A freestanding sheet of orthorhombic ordered W<sub>0.5</sub>Mo<sub>0.5</sub>Te<sub>2</sub> (Cmm2, No. 35) (thickness of 3 layers) was studied in MS1, where its orientationally averaged effective hole mass (harmonic average) equals 0.476 m₀.
rhombohedral Cu<sub>2</sub>SnCl<sub>6</sub> (R3, No. 146) was studied in DFT (LDA) (remark: doubtful), where its orientationally averaged effective hole mass (harmonic average) equals 3.270 m₀.
monoclinic Ca<sub>6</sub>Si<sub>2</sub>SO (C2/m, No. 12) was studied in DFT-PBEsol, where its orientationally averaged effective hole mass (harmonic average) equals 0.199 m₀, its G<sub>VRH</sub> equals 23.11 GPa, its VRH Young's modulus equals 60.28 GPa, its highest Γ-point phonon frequency of the simulation cell equals 347.2 cm^-1, its ν (Hill average) equals 0.304 and its longitudinal acoustic velocity (polycrystalline average) equals 5.827 km/s.
A freestanding sheet of monoclinic CoCl<sub>3</sub> (C2/m, No. 12) (thickness of 3 layers) was studied in r²SCAN+rVV10 (remark: doubtful), where its orientationally averaged effective hole mass (harmonic average) equals 2.828 m₀.
monoclinic ordered GaTe<sub>0.25</sub>Se<sub>0.5</sub>S<sub>0.25</sub> (Pm, No. 6) was studied in r²SCAN+D3(BJ), where its orientationally averaged effective hole mass (harmonic average) equals 0.347 m₀, its G<sub>VRH</sub> equals 15.99 GPa, its VRH Young's modulus equals 39.99 GPa and its ν (Hill average) equals 0.251.
Within AM05, tetragonal ordered Ba<sub>0.5</sub>Sr<sub>0.5</sub>GeN<sub>2</sub> (I-4, No. 82) is found to have an orientationally averaged effective hole mass (harmonic average) of 0.999 m₀.
monoclinic ordered GaSe<sub>0.125</sub>S<sub>0.875</sub> (Cm, No. 8) was studied in rev-vdW-DF2, where its orientationally averaged effective hole mass (harmonic average) equals 0.371 m₀ and its ΔH<sub>mix</sub> relative to GaSe (P63/mmc) and GaS (P63/mmc) equals 3.663 meV per atom.
Within DFT-PBEsol, monoclinic HgIn<sub>2</sub>PbCl<sub>4</sub> (C2/m, No. 12) (remark: doubtful: it relaxed to a cell whose proportions differ from the given one's by over 8%) is found to have an orientationally averaged effective hole mass (harmonic average) of 0.528 m₀, a G<sub>VRH</sub> of 8.16 GPa, a VRH Young's modulus of 21.63 GPa, a ν (Hill average) of 0.325 and a longitudinal acoustic velocity (polycrystalline average) of 2.347 km/s.
Within GAM, rhombohedral SrPb<sub>2</sub>V<sub>2</sub>O<sub>8</sub> (R-3m, No. 166) (remark: doubtful) is found to have an orientationally averaged effective hole mass (harmonic average) of 1.619 m₀.
A 2D slab of HfS6SnTi (Cm, no. 8) (1L nanosheet) was studied in DFT (LDA), where its orientationally averaged effective hole mass (harmonic average) equals 0.336 m₀.
Within r²SCAN-L, monoclinic Mg<sub>3</sub>HfTi<sub>2</sub>N<sub>6</sub> (C2/m, No. 12) is found to have an orientationally averaged effective hole mass (harmonic average) of 0.455 m₀.
Within DFT-PBEsol, monoclinic Sr<sub>2</sub>ZnNAs (P2<sub>1</sub>/m, No. 11) is found to have an orientationally averaged effective hole mass (harmonic average) of 0.189 m₀, a G<sub>VRH</sub> of 34.43 GPa, a VRH Young's modulus of 85.79 GPa, a ν (Hill average) of 0.246, a longitudinal acoustic velocity (polycrystalline average) of 4.544 km/s and a transverse sound velocity v<sub>t</sub> of the polycrystalline aggregate of 2.638 km/s.
monoclinic ordered In<sub>0.25</sub>Ga<sub>0.75</sub>P<sub>0.75</sub>As<sub>0.25</sub> (Pm, No. 6) was studied in MS2, where its orientationally averaged effective hole mass (harmonic average) equals 0.230 m₀.
monoclinic Cd<sub>4</sub>ZnHgS<sub>3</sub>Te<sub>3</sub> (Cm, No. 8) was studied in DFT-r2SCAN (remark: doubtful: the gap is so narrow that the bands may be inverted), where its orientationally averaged effective hole mass (harmonic average) equals 0.182 m₀.
Within WC, orthorhombic CsMgAgS<sub>2</sub> (Cmme, No. 67) (remark: doubtful) is found to have an orientationally averaged effective hole mass (harmonic average) of 0.592 m₀.
trigonal BeZnTe<sub>2</sub> (P3m1, No. 156) was studied in HLE17, where its orientationally averaged effective hole mass (harmonic average) equals 0.389 m₀.
Within DFT (LDA), monoclinic CsKO (C2/m, No. 12) (remark: doubtful) is found to have an orientationally averaged effective hole mass (harmonic average) of 4.058 m₀.
Within r²SCAN+rVV10, La2YLuO4Te2 (Amm2) is found to have an orientationally averaged effective hole mass (harmonic average) of 0.499 m₀ and a ΔH<sub>mix</sub> relative to LaYO<sub>2</sub>Te (I4mm) and LaLuO<sub>2</sub>Te (I4mm) of -0.072 meV per atom.
hexagonal TiSiO<sub>4</sub> (P6<sub>3</sub>mc, No. 186) was studied in DFT-r2SCAN (remark: doubtful), where its orientationally averaged effective hole mass (harmonic average) equals 1.875 m₀.
rhombohedral ordered In<sub>0.2</sub>Al<sub>0.8</sub>As<sub>0.8</sub>Sb<sub>0.2</sub> (R3m, No. 160) was studied in DFT-r2SCAN, where its orientationally averaged effective hole mass (harmonic average) equals 0.265 m₀.
trigonal MgZn<sub>2</sub>F<sub>6</sub> (P-31m, No. 162) was studied in DFT-PBEsol, where its orientationally averaged effective hole mass (harmonic average) equals 2.175 m₀, its G<sub>VRH</sub> equals 41.23 GPa, its VRH Young's modulus equals 108.6 GPa, its stiffness matrix element C11 equals 159.7 GPa and its stiffness matrix element C12 equals 82.10 GPa.
monoclinic SrCuBiS<sub>3</sub> (P2<sub>1</sub>/m, No. 11) was studied in PBEsol+D3(BJ) (remark: doubtful), where its orientationally averaged effective hole mass (harmonic average) equals 1.353 m₀.
Mg2Ge2PAs3 (C2) was studied in GLLB-SC, where its orientationally averaged effective hole mass (harmonic average) equals 0.254 m₀.
Within DFT-PBEsol, Ge4SeTe3 (P2/c) (remark: doubtful: the gap is so narrow that the bands may be inverted) is found to have an orientationally averaged effective hole mass (harmonic average) of 0.025 m₀.